DFT results

Crystal & Symmetry & Case & Theory & Remark & ω$_{max}$(Γ) [cm⁻¹] \\
\hline
ClCs$_{2}$H$_{3}$Pd & #38 & - & PET-MAD-S 1.6+D3(BJ) (machine-learned potential) & doubtful: it relaxed to a cell whose proportions differ from the given one's by over 8%; without LO-TO splitting & 2022 \\
Ga2Te5 & I4/m & +1.2% biaxial strain in the (001) plane & DFT (r2SCAN) & without LO-TO splitting & 234 \\
FePt2Ni & P4/mmm & -2.25% uniaxial strain along [001] & EAM (force field) & without LO-TO splitting & 243 \\
K$_{2}$MgNa$_{2}$P$_{4}$Zn$_{3}$ & #42 & +1% uniaxial strain along [100] & DFT (r2SCAN) & without LO-TO splitting & 341 \\
B19 PtTi & - & -2% biaxial strain in the (001) plane & EAM (force field) & without LO-TO splitting & 278 \\
TiSi2C3 & P3m1 & on the lattice of TaSi2C3 & DFT (r2SCAN) & without LO-TO splitting & 788 \\
LaPtSi & I41md & - & hybrid DFT (HSE06) & without LO-TO splitting & 323 \\
BaFSbSr & #129 & - & DFT-PBEsol & without LO-TO splitting & 209 \\
FeGa$_{2}$Si & #194 & -3.6% biaxial strain in the (0001) plane & DFT (r2SCAN) & without LO-TO splitting & 461 \\
AgAl$_{4}$CaGe$_{2}$ & #166 & - & PET-OMat-S (machine-learned potential) & without LO-TO splitting & 283 \\
As$_{4}$Ba$_{3}$Ca$_{2}$ & #12 & - & PET-MAD-S 1.6 (machine-learned potential) & without LO-TO splitting & 247 \\
Lu2BiAsO8 & C2 & -1.2% biaxial strain in the (001) plane & DFT-PBEsol & without LO-TO splitting & 772 \\
Li$_{2}$S$_{3}$SeSnZn & #1 & - & PET-MAD-S 1.6 (machine-learned potential) & without LO-TO splitting & 373 \\
Ce$_{2}$O$_{2}$Te & #164 & - & SevenNet-l3i5 (machine-learned potential) & without LO-TO splitting & 327 \\
Ba$_{2}$BrN$_{2}$ & #15 & -2.4% uniaxial strain along [100] & PET-MAD-S 1.6 (machine-learned potential) & without LO-TO splitting & 1349 \\
F$_{6}$FeLi & #148 & +3.6% shear strain between [0001] and [11-20] & DFT-PBEsol & without LO-TO splitting & 663 \\